We ran LDA on PBEsol geometries on randomly placed interstitial O atoms in CoAl in Pm-3m (6.1 per 100 lattice sites, begun with parallel moments) (remark: the interstitials may not be on their most stable site; not fully relaxed) and found that its mean size of an atom's magnetic moment is 0.00 μB and its largest size of an atom's magnetic moment is 0.08 μB.
When randomly distributed substitutional Mn on Ru sites in ruthenium metal (Ru) in P6<sub>3</sub>/mmc, hexagonal (3.1 per 100 host sites, ferromagnetic initial configuration) is calculated with LDA on PBEsol geometries, the mean size of an atom's magnetic moment is 0.00 μB and the largest size of an atom's magnetic moment is 0.07 μB.
We ran r²SCAN on PBEsol geometries on antisite disorder in Al3Ti in I4/mmm (D022 structure, long-range order parameter 0.00, where 1 is ordered and 0 random, begun with parallel moments) (remark: a cell changed shape, which a film might not allow; this functional tends to overestimate metals' moments; relaxed without spin) and found that its mean size of an atom's magnetic moment is 0.01 μB and its largest size of an atom's magnetic moment is 0.42 μB.
When randomly distributed N interstitials in cobalt monosilicide (CoSi) in P2<sub>1</sub>3, cubic (12.0 per 100 host sites, ferromagnetic initial configuration) is calculated with PBEsol (remark: not fully relaxed), the mean size of an atom's magnetic moment is 0.00 μB and the largest size of an atom's magnetic moment is 0.16 μB.
We ran r²SCAN on PBEsol geometries on antisite disorder in Ni3Al in Pm-3m (long-range order parameter 0.00, where 1 is ordered and 0 random, begun with parallel moments) (remark: any ferromagnetism of this host is weak, and may not be real; this functional tends to overestimate metals' moments) and found that its mean size of an atom's magnetic moment is 0.21 μB and its largest size of an atom's magnetic moment is 0.71 μB.